Calculated properties

We ran r2SCAN on NaAgSc2Te3Se (space group P4/mmm, No. 123) and found that its formation energy is -1.08 eV/atom. When the CdSe2O5(001) surface (space group C2/c, No. 15) (5.2 Å film) is calculated with PBEsol, the mean distance to the nearest neighbour is 1.764 Å, the distance between the film's outermost nuclei is 4.510 Å and the shortest distance between two atoms is 1.669 Å. We ran PET-MAD-S 1.6 (machine-learned potential) on a V_W^× center (site 2 of 3) in WSiC2 (space group P3m1, No. 156) (48-atom cell, from the pure elements) and found that its formation energy is 2.67 eV. When Na2TaNbO6 (space group R3, No. 146) is calculated with revPBE, the mean electron effective mass is 0.74 m_e. We ran PBEsol on RuCo4 (space group C2/m, No. 12) and found that its shortest distance between two atoms is 2.427 Å. When Al substituting for Si (next to 5 Co, 3 Ni, 2 Si and 2 Ti) in TiCo2NiSi2 (space group Pmc21) (25% Al) is calculated with WC, the density of states within about 0.4 eV of the Fermi level is 0.667 states/eV per atom. We ran PBEsol on Ca2NCl (space group P-3m1, No. 164) and found that its volume is 18.7 Å³/atom. When the Ti2Ni2GeSi(010) surface (space group P2_1/m, No. 11) (5.5 Å film) is calculated with LDA (remark: doubtful: it includes the strain energy of another functional's geometry), the surface energy is 2.88 J/m2. When the Pd(110) surface (space group Fm-3m, No. 225) (5.5 Å film) is calculated with LDA (VWN) (remark: doubtful: it includes the strain energy of another functional's geometry), the surface energy is 2.28 J/m2. When Pd (fcc, Fm-3m) is measured, the mean surface energy is 2.1 J/m². We ran optB88-vdW on the hcp Pb(0001) surface (8.7 Å film) and found that its work function is 3.97 eV. As measured, Pb (Fm-3m) has a work function of 4.14 eV (photoelectric). We ran r2SCAN+D3(BJ) on 3R-ZnIn2S4 and found that its lattice constant a is 3.874 Å, its lattice constant c is 36.63 Å, its density is 4.429 g/cm³, its mean distance to the nearest neighbour is 2.436 Å and its mean spacing of the layers is 12.21 Å. Measurements on ZnIn2S4 (R3m) find a = 3.85, c = 37.06 Å (hexagonal cell) and a density of 4.42 g/cm³ ((III)a layered polytype). We ran SevenNet-0 (machine-learned potential) on a neutral Zr-on-Ti antisite in ZrTiN2 (space group P4/mmm) (under +1.5% of biaxial strain in the (001) plane, 32-atom cell, from the pure elements) and found that its formation energy is -0.05 eV. When a Bi_Sn center (next to 6 S) in ordered SnS1.75Te0.25 (space group R3m, No. 160) (1 in 8) is calculated with PBE, the calculated widest gap near the Fermi level is 0.396 eV and the calculated gap between filled and empty levels is 0.000 eV. We ran MACE-MPA-0 (machine-learned potential) on a Li_i^× center in anatase-type SnO2 (30-atom cell, O-rich) and found that its formation energy is -1.43 eV. We ran Stillinger-Weber (force field) on ordered CdS0.5Se0.5 (space group P3m1, No. 156) and found that its volume is 26.2 Å³/atom. When YPd2Sb2 (space group P4/nmm, No. 129) is calculated with PET-MAD-S 1.6 (machine-learned potential), the volume is 22.1 Å³/atom.